Compound; Symmetry; Method; Remark; Energy of mixing from In5P2Sb3 and Ga5P2Sb3 in the Imm2 structure [meV/atom]
In4GaP2Sb3; Cm; HSE06; doubtful: it includes the strain energy of another functional's geometry; 20.24